r2SCAN+rVV10 predicts that a neutral La vacancy in KLaFe2O6 in P4/mmm (40-atom supercell, referenced to the pure elements) has a formation enthalpy of 13.0 eV. hybrid DFT (HSE06) gives Cd2Zn4STe5 in Cm an a of 22.64 Å, a cell parameter along the b axis of 4.363 Å, a unit-cell parameter c of 7.556 Å, a crystal density of 5.455 g/cm³, an average nearest-neighbor distance of 2.588 Å and an angle between the a and c axes of the conventional cell of 109.4 deg. LAK gives Ni6In2N in Fm-3m (remark: doubtful: it includes the strain energy of another functional's geometry) a formation energy of 0.0 eV atom⁻¹. hybrid DFT (HSE06) gives the (110) face of Sc5Al3 in P4/mmm (4.4 Å thick layer) a near-Fermi-level density of states (DOS, window half-width ≈ 0.2 eV) of 0.800 states/eV per atom. vdW-DF-C09 gives the (100) face of SrZnAsF in P4/nmm (4.1 Å thick layer) an E_vac − E_CBM of 2.9 eV. DSH predicts that a neutral I interstitial in ordered Cs0.5Li0.5I in P4/nmm (64 atoms per supercell) has a calculated largest Eg near the Fermi energy of 3.925 eV, a calculated electronic gap between occupied and empty levels of 1.893 eV, a net magnetic moment of the simulation cell (spin only) of 1 μB and a maximum local spin moment of 0.493 μB. DFT (r2SCAN) gives the (11-20) face of LaRhGe in P63/mmc (6.4 Å thick layer) a workfunction of 3.4 eV. LDA+U predicts that the (001) face of Cs2PuO2Cl4 in C2/m (5.9 Å thick layer) has a net spin moment of 0.2 μB per atom. r2SCAN+SOC gives a W dopant on a Ti site in δ′-Ti2N in I41/amd (on 1 of 20 sublattice sites) a near-Fermi-level density of states (DOS, window half-width ≈ 0.4 eV) of 0.481 states/eV per atom. PET-OMat-S (machine-learned potential) gives the (100) face of In4AlP4As in I-4m2 (6.2 Å thick layer) a specific surface energy of 0.6 J/m². PET-OMat-S (machine-learned potential) predicts that RuCu2Al3 in P4/mmm has an elastic constant C44 of 94.67 GPa, a Poisson's ratio (Hill) of 0.278, a longitudinal acoustic velocity (polycrystalline average) of 6.077 km/s, a transverse wave speed cT in a polycrystalline solid of 3.371 km/s and an elastic Debye temperature θD of 470.5 K. DFT (r2SCAN) gives the (001) surface of BaSe3 in Cmcm (11.7 Å film) an E_vac − E_CBM of 3.8 eV. PET-OMat-S (machine-learned potential) predicts that Fe5Ga3 in Cmmm has a Voigt–Reuss–Hill shear modulus of 50.06 GPa, a VRH-averaged elastic modulus E of 131.0 GPa and a Poisson's ratio (Hill) of 0.308. optB88-vdW predicts that WVS4 in Pmma has a near-Fermi-level density of states (DOS, window half-width ≈ 0.4 eV) of 0.499 states/eV per atom. DFT (PBEsol) predicts that Rb4IrO4 in I4/m (remark: not the ground state; doubtful: the gap is so narrow that the bands may be inverted) has a hole effective mass mh* harmonically averaged over directions of 4.649 m0. r2SCAN+D4 predicts that the (010) face of In5N2P3 in Cm (7.8 Å thick layer) (remark: doubtful: it includes the strain energy of another functional's geometry) has a specific surface energy of 0.9 J/m². rSCAN gives an As dopant on a Si site in wadsleyite (Mg2SiO4) in Imma (on 1 of 4 sublattice sites) a net magnetic moment of the simulation cell (spin only) of 1 μB and a maximum local spin moment of 0.247 μB. DFT (r2SCAN) predicts that neutral interstitial C in Ca2Zn3Ga4Sn in P-4m2 (30-atom supercell, referenced to the pure elements) has a formation enthalpy of 2.5 eV. DFT (PBEsol) predicts that the (11-20) face of Mg2CdZnTe4 in R3m (9.0 Å thick layer) has a specific surface energy of 0.3 J/m². r2SCAN+rVV10+SOC predicts that a Pb dopant on an In site in InBiO2 in R-3m (on 1 of 7 sublattice sites) has a near-Fermi-level density of states (DOS, window half-width ≈ 0.4 eV) of 0.127 states/eV per atom. optPBE-vdW gives Ni9AgAu2C3 in P-3m1 a near-Fermi-level density of states (DOS, window half-width ≈ 0.4 eV) of 0.892 states/eV per atom, a spin polarisation of the electronic states near the Fermi level of -8.99 %, a maximum local spin moment of 0.189 μB and a mixing energy relative to Ni3AuC and Ni3AgC in the Pm-3m structure of -0.615 meV atom⁻¹. DFT (r2SCAN) predicts that the (101) face of Ba4CuZn in P4/mmm (11.5 Å thick layer) has a near-Fermi-level density of states (DOS, window half-width ≈ 0.2 eV) of 0.988 states/eV per atom. DFT (r2SCAN) predicts that a neutral S vacancy (next to 1 Ag and 3 Ni) in Ni6AgS8 in R-3 (30-atom supercell, referenced to the pure elements) has a formation enthalpy of 1.1 eV. DFT (LDA) predicts that InGaAs2 in R-3m has a near-Fermi-level density of states (DOS, window half-width ≈ 0.4 eV) of 0.509 states/eV per atom.